{"formula": "orthorhombic Mg₂SiO₄", "sg": "Cmc2₁", "case": "silicon-site molybdenum, 1/6 substitution", "xc": "WC", "total spin magnetic moment of the cell [μB]": 0.000}
{"formula": "orthorhombic AgCNS", "sg": "Pnnm", "case": "nitrogen-site germanium, 1/8 substitution", "xc": "r²SCAN", "ΔE_sub [eV]": 3.12}
{"formula": "monoclinic U₂FeS₅", "sg": "C2/c", "case": "sulfur-site arsenic (3-fold site), 1/20 substitution", "xc": "PBEsol", "average DOS within approximately ±0.4 eV of the Fermi level [states/eV per atom]": 1.408, "spin polarisation of the electronic states near the Fermi level [%]": 59.47, "total spin magnetic moment of the cell [μB]": 15.02, "highest spin moment of any atom [μB]": 1.444}
{"formula": "triclinic MgAuF₅", "sg": "P1̄", "case": "magnesium-site indium, 1/4 substitution", "xc": "HSE06", "a-axis length [angstrom]": 3.895, "b [angstrom]": 5.186, "c [angstrom]": 5.521, "average distance from the dopant site to its 6 nearest neighbors [angstrom]": 2.078, "volume change per atom [%]": 3.579}
{"formula": "tetragonal Sr₂MgPd₄Sb₃", "sg": "P4̄m2", "case": "neutral vacant antimony site (4-fold site), 30 atoms per supercell", "xc": "r2SCAN+SOC", "remark": "doubtful: the cell's symmetry or starting geometry may have kept it from a lower structure", "average DOS within approximately ±0.4 eV of the Fermi level [states/eV per atom]": 0.492}
{"formula": "rock salt HfC", "sg": "Fm3̄m", "case": "hafnium-site chromium, 1/16 substitution", "xc": "HSE06", "average DOS within approximately ±0.4 eV of the Fermi level [states/eV per atom]": 0.133, "spin polarisation of the electronic states near the Fermi level [%]": 19.99, "highest spin moment of any atom [μB]": 2.690}
{"formula": "tetragonal Y₅ScAl₄", "sg": "P4/mmm", "case": "(110) slab, 10.1 Å slab", "xc": "r²SCAN", "average DOS within approximately ±0.2 eV of the Fermi level [states/eV per atom]": 0.851}
{"formula": "tetragonal LaPd₂SbP", "sg": "P4/nmm", "case": "(100) slab, 4.5 Å slab", "xc": "r²SCAN", "surface energy per unit area [J/m^2]": 0.87}